- rutile SnO2 (P42/mnm), Ca on Sn's site, charge +1, spin 3/2, about Cs symmetry, nucleus: Sn with 6 O at 1.97 to 2.14 Å, 2.14 Å from the atom with the most spin: hybrid DFT (HSE06) (remark: the ground state is unsure; the isotropic part lacks core polarization) a_iso(¹¹⁹Sn) 37.2 MHz, anisotropic ¹¹⁹Sn hyperfine coupling constant b (A∥ = a + 2b) 1.85 MHz
- splitting of surface-bound N₂O into surface-bound N₂ and O on the iridium (111) surface already carrying 1.9 ethylcyclopentadienyl ligands per square nanometer, 1.61 nm² cell: RPBE//rev-vdW-DF2 (remark: no saddle was found on the path) proposed-path peak energy vs. separately adsorbed products 1.90 eV, Ea,app along the proposed path (gas-phase reactant as reference) 0.33 eV
- In-Ga-Zn oxide (amorphous, 5:1:6 metal atomic ratio), O atom (bonded to 2 In and 2 Ga; to 1 In and 2 Ga without the defect; 2.52 Å from the defect) at an O vacancy with one H 2.7 Å away (charge -1; as H on metal; the missing O was bonded to 2 In and 2 Zn; the metals nearest to the vacant site are In at 1.7 Å, Zn at 1.9 Å, In at 2.0 Å, Zn at 2.7 Å and Ga at 3.6 Å): HSE06 on r²SCAN geometries (remark: such values missed their lab check; a learned potential made the glass; it may ionize in a larger cell; metals trap two of the electrons, and in HSE06 such forms are almost never as stable as charge +1) ¹⁷O quadrupole coupling C_Q (eQV_zz/h) -3.24 MHz
- AlN, complex formed by a Sc atom occupying an Al lattice site and a Si atom occupying an Al lattice site, charge 0, spin 1/2, about C1 symmetry, nucleus: N with 4 Al at 1.86 to 1.90 Å, 3.58 Å from the atom with the most spin: hybrid DFT (HSE06) ¹⁴N principal hyperfine coupling constant (smallest in magnitude) 33.7 MHz, ¹⁴N principal hyperfine coupling constant (middle by magnitude) 34.0 MHz, largest-magnitude principal value of the ¹⁴N hyperfine tensor 40.1 MHz, part of the ¹⁴N hyperfine constant a_iso due to core-electron spin polarization -1.33 MHz
- gas-phase reaction Hf(CH₃O)₄ + CH₃CH₂OH → Hf(CH₃CH₂O)(CH₃O)₃ + CH₃OH: transition-state theory with Eckart tunneling on PW6B95-D3(BJ)//ωB97X-D3(BJ) (remark: the same calculation in ωB97M-V missed its lab check on rates; overstated, as the saddle lies below the reactants) log₁₀[k∞(100 °C)/(cm³ molec⁻¹ s⁻¹)] -13.6, log₁₀[k∞(200 °C)/(cm³ molec⁻¹ s⁻¹)] -13.8, log₁₀[k∞(300 °C)/(cm³ molec⁻¹ s⁻¹)] -13.9, log₁₀[k∞(400 °C)/(cm³ molec⁻¹ s⁻¹)] -13.9
- α-quartz GeO2 (P3121), Al on Ge's site, charge 0, spin 1/2, about C1 symmetry, nucleus: Ge with 4 O at 1.73 to 1.75 Å, 3.71 Å from the atom with the most spin: r²SCAN on HSE06 geometries (remark: HSE06, which gave the structure, may spread the hole too far; the isotropic part lacks core polarization) isotropic ⁷³Ge hyperfine constant 0.92 MHz, ⁷³Ge axial hyperfine parameter b (defined by A∥ = a + 2b) -0.05 MHz
- V,N-codoped polar orthorhombic ZrO₂ (Pca2₁) with V on 6.25% of cation sites and N on 3.12% of anion sites, stress-free, one quasi-random Zr30V2O62N2 cell: DFT-PBEsol (remark: not checked against measurements) bulk modulus (Voigt–Reuss–Hill average) 185 GPa, shear modulus (Voigt–Reuss–Hill average) 93 GPa
- polar Pca2₁ phase of ZrO₂ with 12.5 cat.% Ce, (001) film at 0% biaxial strain, one quasi-random Zr28Ce4O64 cell, uniform polarization reversal through the tetragonal structure: r²SCAN+rVV10 average anion displacement during polarization switching, measured against the cations 0.530 angstrom, path-averaged effective charge of an anion -1.95 e
- Sn diffusion along the Σ5 (310)[001] symmetric tilt grain boundary in fcc Rh: RPBE (remark: the same calculation in r2SCAN missed its lab check) migration barrier of the Sn_Rh–V_Rh complex in the [001] direction 1.27 eV, migration barrier of the Sn_Rh–V_Rh complex in the [13̄0] direction 1.28 eV, Em of the Sn interstitial/interstitialcy along [001] 1.29 eV
- F on N's site with added H near the interface of SiO2 on the polar faces of GaN, 3.2 Å into the GaN from interface 1, the Ga face, (0001), of GaN against SiO2: hybrid DFT (HSE06) (remark: one site in one model; an unsure charge correction; its depth differs with its charge; not checked against measurements) H dissociation energy to an interstitial site 4.8 Å into GaN, EF at EV of GaN (positive if bound) 0.18 eV
- a-SiBCN (8 at.% H, Si₂₈B₂₄N₅₄C₈H₁₀ supercell), reaction B-C + HBr → B-Br + H-C of one molecule with one B-C bond, at one 1.61 Å bond picked for a low transition state and for a low product, with the attacked B bonded to 2 N and 1 C, and the leaving C to 4 B at angles of 109°, 111° and 118° to the bond: r²SCAN+rVV10 (remark: this method missed its lab check on reaction energies; the glass is a bond-switching model; this glass's gap and easiest reactions may be those of defects) reaction free energy (25 °C, 1 bar of each gas) -0.78 eV, reaction free energy (400 °C, 1 bar of each gas) -0.17 eV, reaction free energy (900 °C, 1 bar of each gas) 0.63 eV
- single Br atom on free-standing graphene, divacancy with 4 rim C → N substitutions: r²SCAN+rVV10 (remark: r2SCAN+rVV10 missed the one such barrier measured; the atom probably desorbs more easily than it passes) ΔE‡ for passage through the sheet (from the landing site) 3.44 eV